* aqueous [TaO(HPO₄)(OH)₃(H₂O)]²⁻ ion, octahedral, singlet, ligand bound by 1 phosphoryl O, protonated at phosphoryl O; ligand, in any protonation state: phosphate: B3LYP-D4/C-PCM with 12 explicit outer waters mean coordination bond length ⟨Ta–O(phosphoryl)⟩ 2.026 angstrom, average Ta–O(oxo) bond length 1.802 angstrom, average tantalum–hydroxide bond distance 2.010 angstrom, mean Ta–O(aqua) distance 2.396 angstrom, nHB donated to outer-shell waters 4, number of H-bonds accepted by the solute from the outer waters 12